DD-PBE0 + transition-state theory with r²SCAN prefactors predicts that single hydrogen atom at an oxygen vacancy site in amorphous In-Si-Zn oxide, cation ratio In:Si:Zn = 3:1:2 (mean value over the sites) (remark: a learned potential made the glass; not checked against measurements) has a log10 rate constant (s⁻¹) at 100 °C for transfer of H from metal to oxygen forming OH, lowest-barrier path, charge state +1 of -0.7, a log10 rate constant (s⁻¹) at 250 °C for transfer of H from metal to oxygen forming OH, lowest-barrier path, charge state +1 of 3.3 and a log10 rate constant (s⁻¹) at 400 °C for transfer of H from metal to oxygen forming OH, lowest-barrier path, charge state +1 of 5.6.
DD-PBE0 + transition-state theory with r²SCAN prefactors gives oxygen vacancy (V_O) in amorphous indium gallium zinc oxide with In:Ga:Zn = 1:1:2 (mean value over the sites) (remark: a learned potential made the glass; not checked against measurements; in r2SCAN it would probably ionise first at most sites; a larger cell would probably lower r2SCAN's barrier at most sites) a log10 vacancy hopping rate [s⁻¹], lowest-E_a jump, charge 0, 400 °C of -0.2.
DD-PBE0 + transition-state theory with r²SCAN prefactors gives interstitial Cl in amorphous In-Ga-Zn oxide (In:Ga:Zn = 3:2:1) (mean over sites) (remark: a learned potential made the glass; not checked against measurements; a lower hop is often missed; one hop doesn't show how mobile it is) a lg of the lowest-barrier Cl migration-hop rate in s⁻¹, charge -1, at 100 °C of -5.1, a lg of the lowest-barrier Cl migration-hop rate in s⁻¹, charge -1, at 250 °C of 0.0 and a lg of the lowest-barrier Cl migration-hop rate in s⁻¹, charge -1, at 400 °C of 2.8.
r²SCAN + transition-state theory gives interstitial H in amorphous In-Ga-O with an In/Ga atomic ratio of 1/1 (mean value over the sites) (remark: a learned potential made the glass; not checked against measurements; leaves out hops that are too fast for the theory, which lowers the mean) a lg(k/s⁻¹) of the lowest-barrier H⁺ hop to a different O at 400 °C, charge state +1 of 8.2.
r²SCAN + transition-state theory gives (O₂)_i in a-GaZnO (Ga:Zn = 1:2) (sites beside voids, averaged) (remark: a learned potential made the glass; not checked against measurements; it may sooner change its charge at most sites; a lower hop is often missed; one hop doesn't show how mobile it is) a log10 k for the minimum-barrier hop of O₂ to a new site (k in s⁻¹), q = 0, at 100 °C of -6.4, a log10 k for the minimum-barrier hop of O₂ to a new site (k in s⁻¹), q = 0, at 250 °C of -1.2 and a log10 k for the minimum-barrier hop of O₂ to a new site (k in s⁻¹), q = 0, at 400 °C of 1.7.
HISS + transition-state theory with r²SCAN prefactors gives a two-H O-vacancy complex in a-InGaZnO₄ cooled at 3×10¹² K s⁻¹ (mean value over the sites) (remark: a learned potential made the glass; not checked against measurements; in r2SCAN it would probably ionise first at some sites) a common logarithm of the lowest-barrier rate per second for two H on metal sites combining into H₂, q = 0, 100 °C of -6.6, a common logarithm of the lowest-barrier rate per second for two H on metal sites combining into H₂, q = 0, 250 °C of -0.9 and a common logarithm of the lowest-barrier rate per second for two H on metal sites combining into H₂, q = 0, 400 °C of 2.3.
HISS + transition-state theory with r²SCAN prefactors predicts that interstitial H in amorphous In-W-O with an In/W atomic ratio of 5/1 (mean value over the sites) (remark: a learned potential made the glass; not checked against measurements; leaves out hops that are too fast for the theory, which lowers the mean) has a lg(k/s⁻¹) of the lowest-barrier H⁺ hop to a different O at 250 °C, charge state +1 of 4.8 and a lg(k/s⁻¹) of the lowest-barrier H⁺ hop to a different O at 400 °C, charge state +1 of 6.6.
DD-PBE0 + transition-state theory with r²SCAN prefactors predicts that the N₂ interstitial in amorphous Ga₂O₃ (sites beside voids, averaged) (remark: a learned potential made the glass; not checked against measurements; a lower hop is often missed; one hop doesn't show how mobile it is) has a log10 k for the minimum-barrier hop of N₂ to a new site (k in s⁻¹), q = 0, at 100 °C of -27.3, a log10 k for the minimum-barrier hop of N₂ to a new site (k in s⁻¹), q = 0, at 250 °C of -16.0 and a log10 k for the minimum-barrier hop of N₂ to a new site (k in s⁻¹), q = 0, at 400 °C of -9.7.
r²SCAN + transition-state theory gives oxygen vacancy (V_O) in amorphous indium tin zinc oxide with In:Sn:Zn = 1:1:1 (mean value over the sites) (remark: a learned potential made the glass; not checked against measurements) a log10 vacancy hopping rate [s⁻¹], lowest-E_a jump, charge +2, 100 °C of 5.3, a log10 vacancy hopping rate [s⁻¹], lowest-E_a jump, charge +2, 250 °C of 7.5 and a log10 vacancy hopping rate [s⁻¹], lowest-E_a jump, charge +2, 400 °C of 8.7.
HISS + transition-state theory with r²SCAN prefactors gives oxygen vacancy (V_O) in amorphous indium hafnium zinc oxide with In:Hf:Zn = 3:1:2 (mean value over the sites) (remark: a learned potential made the glass; not checked against measurements; in r2SCAN it would probably ionise first at most sites; a larger cell would probably lower r2SCAN's barrier at most sites) a log10 vacancy hopping rate [s⁻¹], lowest-E_a jump, charge 0, 100 °C of -6.7, a log10 vacancy hopping rate [s⁻¹], lowest-E_a jump, charge 0, 250 °C of -0.9 and a log10 vacancy hopping rate [s⁻¹], lowest-E_a jump, charge 0, 400 °C of 2.4.
r²SCAN + transition-state theory predicts that a H₂_i molecule in a-In-Ga-Zn-O at an In:Ga:Zn atomic ratio of 3:1:1 (sites beside voids, averaged) (remark: a learned potential made the glass; not checked against measurements) has a log10 k for the minimum-barrier hop of H₂ to a new site (k in s⁻¹), q = 0, at 100 °C of -2.4, a log10 k for the minimum-barrier hop of H₂ to a new site (k in s⁻¹), q = 0, at 250 °C of 1.8 and a log10 k for the minimum-barrier hop of H₂ to a new site (k in s⁻¹), q = 0, at 400 °C of 4.1.
DD-PBE0 + transition-state theory with r²SCAN prefactors gives oxygen vacancy (V_O) in amorphous aluminum tin zinc oxide with Al:Sn:Zn = 1:2:4 (mean value over the sites) (remark: a learned potential made the glass; not checked against measurements) a log10 vacancy hopping rate [s⁻¹], lowest-E_a jump, charge +2, 100 °C of 3.9, a log10 vacancy hopping rate [s⁻¹], lowest-E_a jump, charge +2, 250 °C of 6.5 and a log10 vacancy hopping rate [s⁻¹], lowest-E_a jump, charge +2, 400 °C of 8.0.